Calculated properties

Task: estimate the PBEsol ΔSCF on r²SCAN+rVV10 geometries result for a C atom (bonded to 3 H and N; one of 2 alike) of intact adsorbed HNMe2 on fluorinated monoclinic HfO2(-111), with 18.3 F per nm² (coverage 0.76 per nm²) (remark: not checked against measurements; the surface is metastable, as it has a lower form; a bond of the surface opens).
Answer: C 1s XPS chemical shift relative to C bonded to 3 H and N in gaseous dimethylamine (HNMe2) 0.15 eV

Task: estimate the result of a collision-limit estimate on CCSD(T)//PBE0-D3(BJ) with Lindemann falloff for the gas-phase reaction Ru(Me-amd)2(CO)2 → Ru(Me-amd)(CO)2 + Me-amd (Me-amd: N,N'-dimethylacetamidinate) (remark: not checked against measurements; the program warned about an electronic state).
Answer: upper-limit log10 k (k in s⁻¹) at 300 °C with 100 Pa of N2 as bath gas -8.1

Task: estimate the r²SCAN+rVV10 result for a B adatom on bare NiAl(110).
Answer: nearest-neighbour distance to Ni at the saddle point for the most facile hop 1.77 Å, transition-state height above the clean surface's topmost atom, for the lowest-barrier hop 1.14 Å, Bader charge at the transition state for the most favourable hop -0.79 e and Hirshfeld spin moment (absolute value) of the diffusing adatom at the top of the lowest hopping barrier 0.00 μ_B

Q: What does rev-vdW-DF2 on r²SCAN+rVV10 geometries give for the reaction Y-O + NH3 → Y-NH2 + H-O of one molecule with one Y-O bond in a-Y2Si2O7 (one bond, 2.26 Å, low-TS and low-product site, attacked Y: 8 O, leaving O: 1 Si, 2 Y, at 98° and 141° to the bond) (remark: the same calculation in r2SCAN+rVV10 missed its lab check on reaction energies; a learned potential made the glass; other bonds change too; the search is unsure in glasses with a metal; the attacked bond doesn't fully break)?
A: The ΔE_rxn (vs. free molecule + empty glass, negative = favourable) is -0.36 eV.

Q: What does RPBE//r²SCAN+rVV10 give for the etch step (*Ge)2(*GeH)GeBr + HCl(g) → (*Ge)2GeBrCl + *GeH2 (HCl breaking the Ge-Ge dimer bond) on Ge(100)-(2×1), with one H on each dimer atom (1.28 nm² cell) (remark: r2SCAN+rVV10 missed its lab check on barriers; a lower path may exist)?
A: The Ea (from the adsorbed state) is 1.69 eV, the ETS (relative to separated reactants) is 1.70 eV and the Ea (reverse) is 0.93 eV.

Task: estimate the rev-vdW-DF2 result for the band of the bend of CH bonded to two C and Ru (mixed with the bend of CH bonded to two C and Ir; the 3rd highest in wavenumber of 6 such; 3 modes per cell) at the reacting site after the step RuCp2 → Ru(C5H5)* + C5H5* on Ir(111) with a (2×2) O adlayer at quarter-monolayer coverage in fcc hollows (in-plane cell area of 1.0 nm²) (remark: not checked against measurements; the product may have lower forms).
Answer: infrared intensity per cell for polarization perpendicular to the surface 0.5 km/mol

Task: estimate the binary-encounter-Bethe (BEB) theory on G0W0 levels//ωB97X-D3(BJ) result for gaseous c-C4H6F2 (name: 1,1-difluorocyclobutane) (remark: not checked against measurements).
Answer: total cross section for ionization by electron impact at 12 eV 0.0181 Å², total cross section for ionization by electron impact at 15 eV 0.678 Å², total cross section for ionization by electron impact at 20 eV 2.71 Å², total cross section for ionization by electron impact at 30 eV 6.51 Å², total cross section for ionization by electron impact at 50 eV 10.2 Å² and total cross section for ionization by electron impact at 70 eV 11.4 Å²

Task: estimate the PBEsol on HSE06 geometries result for the (Mn_Ga + V_N) complex in GaN (gallium(III) nitride) (charge 0, spin 5/2, about Cs symmetry, nucleus: Ga with 4 N at 1.91 to 1.95 Å, 3.16 Å from the atom with the most spin).
Answer: ⁶⁹Ga quadrupole coupling constant -7.81 MHz and spin-up minus spin-down electron count in the atom's Voronoi cell 0.013 electrons

Q: What does r²SCAN ΔSCF on r²SCAN+rVV10 geometries give for a C atom (in C2H5Al; bonded to 2 H and Al, and to 3 Ta of the surface) of reacted AlMe3 (split into C2H5Al (on Ta), H (on Ta) and CH3 (on Ta)) on clean Ta(110) (adsorbed at an areal density of 0.81/nm²) (remark: not checked against measurements; other products may be lower)?
A: The vacuum-referenced C 1s BE shift (adsorbate-free substrate's work function added) from the vapor-phase AlMe3 value for C with bonds to 3 H and Al is -1.16 eV, the initial-state part of the C 1s shift (relative to C bonded to 3 H and Al in gaseous AlMe3, after adding the adsorbate-free surface's work function) is 2.53 eV and the final-state (screening) part of the C 1s shift (relative to C bonded to 3 H and Al in gaseous AlMe3, after adding the adsorbate-free surface's work function) is -3.69 eV.

Q: What does r2SCAN give for the (Hf_Al + Si_Al) complex in AlN (aluminium nitride) (minimum-energy configuration at every charge state) (remark: not checked against measurements)?
A: The charge-state -1 relaxation volume, Fermi level pinned to the valence band edge is 12.2 Å³, the relaxation volume at charge -1, Fermi level at the bottom of the conduction band is 5.5 Å³, the formation energy shift per percent of tensile biaxial (001) strain, q = -1, at EF = EV is -289 meV/%, the lowest slope of formation energy vs. tensile strain among defect orientations, uniaxial stress along [100], charge -1, Fermi level at the valence band maximum is -111 meV/% and the formation energy change per unit tensile strain under [100] uniaxial stress, highest value over orientations, q = -1, EF at the valence band maximum is -99 meV/%.

Task: estimate the PBE0-D3(BJ)/SMD//B3LYP-D4 result for water attack on the SiN_x model cluster SiF3-N(SiH3)2 in the aqueous phase with rupture of the Si–N bond (no extra explicit waters, [etchant] = 1 mol/L, by an associative mechanism) (remark: this method missed its lab check).
Answer: G_rel of the reactant complex (RC) at 25 °C, with the infinitely separated reactants set to zero 21.4 kJ/mol, Gibbs free energy of the first transition state (Si-O bond formation) relative to the separated reactants at 25 °C 29.2 kJ/mol, Gibbs free energy of the first intermediate (adduct) relative to the separated reactants at 25 °C 27.9 kJ/mol, TS2 free energy referenced to the free reactants (H-transfer step, T = 25 °C) 109.0 kJ/mol, ΔG of the second intermediate vs. separated reactants (adduct, 25 °C) 5.0 kJ/mol and ΔG(TS3, Si–N cleavage) vs. separated reactants at 25 °C 11.9 kJ/mol

Task: estimate the r²SCAN on HSE06 geometries result for Pd_Ti in rutile (titania) (charge -2, spin 1, about D2h symmetry, nucleus: Ti with 6 O at 1.86 to 2.01 Å, 2.93 Å from the atom with the most spin, mean of 2 alike) (remark: not checked against measurements).
Answer: ⁴⁷Ti quadrupolar coupling constant 25.7 MHz

Q: What does r2SCAN give for antipolar orthorhombic (Pbca) HfO2 with Er on 6.25% of the cation sites and compensating vacancies on 1.56% of the O sites (clamped to the polar phase's (111) plane at -2% biaxial strain, in its own lowest orientation, one quasi-random Hf30Er2O63 cell) (remark: not checked against measurements; 4f levels left out)?
A: The calculated electronic band gap (counting any defect levels) is 4.41 eV.

Task: estimate the DD-PBE0 on HSE06 geometries result for the (Ti_Hf + H_i) complex in HfZrO4 (hafnium zirconate) (space group Pc) (polar orthorhombic phase, Hf and Zr in alternate (001) planes, charge -2, spin 1/2, about C1 symmetry, nucleus: H with 1 Zr at 1.96 Å, 1 Hf at 1.98 Å and 2 O at 2.13 to 2.15 Å, part of the defect, 2.59 Å from the atom with the most spin).
Answer: isotropic hyperfine constant a of the ¹H nucleus -1.77 MHz, ¹H dipolar hyperfine coupling T (A∥ = a_iso + 2T) 4.91 MHz and spin-up minus spin-down electron count in the atom's Voronoi cell 0.007 electrons

Task: estimate the binary-encounter-Bethe (BEB) theory on G0W0 levels//ωB97X-D3(BJ) result for gaseous SeMePh (name: methyl(phenyl)selenium) (remark: not checked against measurements).
Answer: total cross section for ionization by electron impact at 8 eV 0.0501 Å², total cross section for ionization by electron impact at 10 eV 0.756 Å², total cross section for ionization by electron impact at 12 eV 2.04 Å², total cross section for ionization by electron impact at 15 eV 4.61 Å², total cross section for ionization by electron impact at 20 eV 9.45 Å² and total cross section for ionization by electron impact at 30 eV 16.2 Å²

Task: estimate the r²SCAN+rVV10 on rescaled rev-vdW-DF2 geometries result for subsurface Si_i in Pd(111) (Si: 1.7 at./nm², strongest-binding site 2.15–4.3 Å deep) (remark: the same calculation in rev-vdW-DF2 missed its lab check on pure metals; metastable, as a structure with a displaced host atom lies lower).
Answer: absorption energy (Si taken from solid Si, negative if exothermic) -0.79 eV and ΔE vs. Si(ads) 0.57 eV

Task: estimate the PBEsol on rescaled r²SCAN geometries result for the bound B–vacancy pair, with the vacancy on the Nb site, in NbC (niobium(IV) carbide) (space group Fm-3m) (B neighboring 3 C, incl. Nb vacancy formation, μ_B from B2H6 with H2 as product, μ_Nb from pure Nb) (remark: not checked against measurements; the defect's cell may have distorted, which slightly raises its energy).
Answer: solution energy E_sol excluding zero-point energy 4.84 eV and ZPE-corrected solution energy (ZPE from r2SCAN) 4.52 eV

Task: estimate the transition-state theory on r²SCAN+rVV10 result for the reaction Se-Se + HCl → Se-Cl + H-Se of one molecule with one Se-Se bond in a-GeSe2 (at one 2.34 Å bond picked for a low transition state and for a low product, with the attacked Se bonded to 1 Se and 1 Ge, and the leaving Se to 1 Se and 1 Ge at an angle of 101° to the bond) (remark: not checked against measurements; a learned potential made the glass; other bonds change too; the highest of 2 saddles; the attacked bond doesn't fully break; counted from a lower form of the glass; no tunnelling or back reaction).
Answer: log10 per-bond rate (s⁻¹, equilibrated with 1 bar of gas, 400 °C) -1.1 and log10 per-bond rate (s⁻¹, equilibrated with 1 bar of gas, 900 °C) 2.2

Q: What does B3LYP-D4/C-PCM give for the aqueous cleavage of the Si-Si bond of SiF3-SiH2BH3⁻ (a cluster model of boron-doped silicon) by OH⁻ (associative pathway, 3 additional explicit waters, etchant concentration 1 mol/L) (remark: this method missed its lab check; continuum solvation is poor at so high a charge)?
A: The free energy rise between the two structures that determine the ωB97M-V barrier (25 °C) is 142.0 kJ/mol.

Q: What does LAK + Landauer transport give for Ag on the Al site at the Σ3 (111)[1-10] symmetric tilt grain boundary of CsCl-type RuAl (1.62 solutes per nm² of boundary) (remark: the same calculation in r2SCAN missed its lab check on pure metals' clean boundaries; may not be converged)?
A: The added area-specific resistance vs. the undoped boundary is -0.25 fΩ m², the RA is 1.27 fΩ m², the mean reflection coefficient for electrons is 63.8 % and the ballistic Landauer conductance per unit area is 0.5008 ×10¹⁵ S/m².

Task: estimate the PBEsol on r²SCAN geometries result for an extra Co atom in amorphous AlN (charge +2, Fermi level at mid-gap, mean over cells' lowest sites) (remark: not checked against measurements; a learned potential made the glass).
Answer: solution energy with bulk cobalt as the reference state 2.47 eV and incorporation energy relative to an isolated Co atom -3.35 eV

Task: estimate the harmonic transition-state theory on RPBE//rev-vdW-DF2 result for the reaction Si2Cl6* → 2 SiCl3* on Co/Si-terminated CoSi(100) precovered with 2.6 CH2CHCH2 per nm² (in-plane cell area 1.17 nm²) (remark: it may split as it lands; may be too fast, as any rise to the separated fragments isn't counted; the reactant is unbound in this method, so this means little).
Answer: 200 °C forward rate constant, log10(k/s⁻¹) -5.0, 300 °C forward rate constant, log10(k/s⁻¹) -1.9 and 400 °C forward rate constant, log10(k/s⁻¹) 0.4

Task: estimate the HSE06 result for a V_O+NH defect near the interface of a-SiO2 on β-Ga2O3(-201) (distance into β-Ga2O3 from interface 1: 1.0 Å) (remark: one site in one model; the passivant doesn't stay bonded at the defect).
Answer: total spin magnetic moment (q = +4) 2 μ_B and max. Hirshfeld spin per atom (N, q = +4) 1.01 μ_B

Task: estimate the r²SCAN+rVV10 result for the band of the bend of OH bonded to two Al (mixed with the rock of CH3 bonded to Si; the lower in wavenumber of 2 such; 3 modes per cell) at the reacting site before the step O-SiMe3* + ZnEt2 → O-ZnEt* + SiMe3Et (earlier: SiMe3(NMe2) binds at O-H and loses NMe2 as HNMe2) on hydroxylated α-Al2O3(0001), with 15.3 bridging OH per nm² (1.4 nm² cell) (remark: such values missed their lab check in r2SCAN+rVV10).
Answer: min. harmonic freq. in the band 822 cm^-1, harmonic wavenumber of the highest mode in the band 857 cm^-1, harmonic frequency (E ⊥ surface) 856 cm^-1 and infrared absorption wavenumber (harmonic approx., in-plane field) 828 cm^-1

Q: What does r2SCAN give for an extra Ag atom in fluorosilicate glass (SiOF) with 7% F (charge +1, Fermi level at mid-gap, mean over cells' lowest sites) (remark: not checked against measurements; the glass is a bond-switching model)?
A: The solution energy with bulk silver as the reference state is 1.72 eV and the incorporation energy relative to an isolated Ag atom is -1.15 eV.

Q: What does r²SCAN with half a core hole give for an O atom (neighbours Ga at 1.82 Å (which has 4 O), Ga at 1.85 Å (4 O), Zn at 1.97 Å (4 O)) in a-InGaZnO (In:Ga:Zn = 1:2:1) (no defects, quench #5, broadening = 1 eV, energy calibrated to expt. ZnO peak) (remark: such values missed their lab check; a learned potential made the glass)?
A: The O K-edge onset energy (σ = 0.25 Mb) is 532.74 eV, the O K-edge XAS centroid (528–548 eV) is 539.55 eV, the location of the 1st of 4 maxima in the O K-edge absorption cross-section is 535.1 eV, the absorption peak position E_peak at the O K edge (peak 2 of 4) is 537.6 eV, the O K-edge absorption peak energy (3rd of 4 peaks) is 540.3 eV and the position of the 4th of 4 absorption peaks at the O K edge is 547.2 eV.

Task: estimate the r²SCAN+rVV10//rev-vdW-DF2 result for an adlayer of atomic Al on Al-terminated D023-ZrAl3(110) (1.47 nm² cell) (remark: not checked against measurements; lies above a mixture of thinner and denser layers in rev-vdW-DF2).
Answer: adlayer formation energy per adsorbate at 4.1/nm², with bulk Al as the reference state 0.14 eV, adlayer formation energy per adsorbate at 6.1/nm², with bulk Al as the reference state 0.14 eV, adlayer formation energy per adsorbate at 8.2/nm², with bulk Al as the reference state 0.09 eV, adlayer formation energy per adsorbate at 10.2/nm², with bulk Al as the reference state 0.08 eV, adlayer formation energy per adsorbate at 12.2/nm², with bulk Al as the reference state 0.05 eV and adlayer formation energy per adsorbate at 14.3/nm², with bulk Al as the reference state 0.07 eV

Q: What does HSE06 give for a complex of one nitrogen vacancy and 2 hydrogen atoms near the interface of Si3N4 on the polar surfaces of GaN (6.0 Å inside GaN from interface 2, Si3N4/GaN on the (000-1) N face) (remark: one site in one model)?
A: The total spin magnetic moment (q = +1) is 0.00 μ_B.

Task: estimate the DD-r²SCAN result for the (F_C + V_C) complex in 4H-carborundum (both on k sites of C, spin moment 1 μB in charge state +2 and 0 μB in charge state +1, metastable in charge state +1) (remark: such values missed their lab check).
Answer: vertical transition energy for radiative electron capture, initial charge state +2 1.45 eV, vertical photoionisation energy for electron release from charge state +1 2.50 eV, classical (Franck-Condon) emission energy for radiative hole capture at charge +1 1.00 eV and vertical valence-band-to-defect transition energy, initial charge +2 2.05 eV

Task: estimate the r²SCAN on HSE06 geometries result for O on P's site next to a vacancy of Ga in zinc-blende GaP (space group F-43m) (charge -1, spin 1/2, about C1 symmetry, nucleus: P with 4 Ga at 2.36 to 2.41 Å, 7.44 Å from the atom with the most spin) (remark: the isotropic part lacks core polarization).
Answer: ³¹P Fermi contact hyperfine constant 38.7 MHz and ³¹P dipolar HFC A_dip (A∥ = A_iso + 2A_dip) 13.6 MHz

Task: estimate the HISS result for the (B_Si + Te_Si) complex in Si (elemental silicon) (net magnetization 0 μB (q = +1), 1 μB (q = 0)) (remark: depends on the cell's size; such values missed their lab check).
Answer: lattice relaxation energy in charge state +1, starting from the relaxed structure of charge state 0 0.02 eV, HR factor, q = +1, starting at the q = 0 geometry 0.55, accepting-mode phonon energy ħΩ for charge state +1, along the +1/0 configuration coordinate 39 meV, lattice relaxation energy in charge state 0, starting from the relaxed structure of charge state +1 0.02 eV, HR factor, q = 0, starting at the q = +1 geometry 0.52 and accepting-mode phonon energy ħΩ for charge state 0, along the +1/0 configuration coordinate 37 meV

Task: estimate the HSE06 result for an O vacancy with added N near the interface of amorphous Al2O3 on amorphous InGa3Zn2O8 (5.2 Å into the amorphous Al2O3 from interface 1) (remark: one site in one model).
Answer: intrinsic atomic orbital (IAO) partial charge of N in charge state +3 -0.13 e and max. Hirshfeld spin per atom (N, q = +3) 0.99 μ_B